Simulation summary

Compound; Symmetry; Case; Theory; Remark; Surface energy σ [J m-2]
In2OTi6 (10-10); P-3m1; t_film = 15.2 Å; DFT-LDA; doubtful: it includes the strain energy of another functional's geometry; 1.94